Simulation summary

Formula & Symmetry & Case & Method & Result & experiment \\
\hline
Al$_{2}$AgLiSe$_{4}$ & #121 & +3.6% shear, axes [110] and [001] & AM05 & calculated smallest direct gap 1.581 eV & - \\
PbYAgS2Se & Cmcm & - & DFT-HSE06 & calculated smallest direct gap 2.322 eV & - \\
cadmium selenide & #152 & - & DFT-r2SCAN & calculated smallest direct gap 0.963 eV & CdSe (P63mc): band gap = 1.74 eV (300 K) \\
aluminum monotelluride & #166 & biaxial ε$_{∥}$ = -0.75%, (0001) plane & GW (G0W0 from PBEsol) & calculated smallest direct gap 2.631 eV & - \\
MgRbP & #129 & - & DFT-HSE06 & calculated smallest direct gap 2.377 eV & - \\
CuBiSeO & #129 & - & DFT-HSE06 & calculated smallest direct gap 1.417 eV & - \\
ScMgTlI$_{2}$Br$_{4}$ & #5 & - & DD-r²SCANH & calculated smallest direct gap 5.014 eV & - \\
Hg$_{2}$Mg$_{2}$Se$_{3}$Te & #156 & biaxial ε$_{∥}$ = +1%, (0001) plane & DFT-HSE06 & calculated smallest direct gap 0.824 eV; ΔE vs. the undeformed cell 1.477 meV/atom; ⟨σ$_{∥}$⟩ (tension positive) 0.792 GPa & - \\
SnAl$_{2}$CaO$_{6}$ & #146 & - & HLE16 & calculated smallest direct gap 3.418 eV & - \\
Sr2Cu2CdO2Se2 & I4/mmm & - & DFT-HSE06 & calculated smallest direct gap 1.841 eV; direction-averaged hole mass m$_{h}$ (harmonic mean) 0.572 m_0; G$_{VRH}$ 33.58 GPa; VRH Young's modulus 87.07 GPa; elastic stiffness constant C$_{11}$ 157.9 GPa; elastic stiffness constant C$_{12}$ 64.82 GPa & - \\
CoAsO4 & C2/m & +2.4% biaxial strain in the (100) plane, other dimensions held & HSE06+D3(BJ) & calculated smallest direct gap 4.299 eV; ΔE vs. the undeformed cell 20.16 meV/atom; ⟨σ$_{∥}$⟩ (tension positive) 12.69 GPa & - \\
Al$_{2}$Cs$_{2}$As$_{2}$S & #12 & - & DFT-PBEsol & calculated smallest direct gap 1.712 eV & - \\